## reaction Ru(C6H6)(chd)(g) + 17/2 CH3OH(g) → Ru(s) + 17/2 CO(g) + 12 CH4(g), chd: 1,3-cyclohexadiene
optB88-vdW//rev-vdW-DF2 results
remark: this method missed its lab check, putting depositions too far uphill
electronic reaction energy ΔEr: -1.14 eV
free energy change of the reaction at 200 °C, 1 bar of each gas: -9.77 eV
free energy change of the reaction at 300 °C, 1 bar of each gas: -11.31 eV
free energy change of the reaction at 400 °C, 1 bar of each gas: -12.83 eV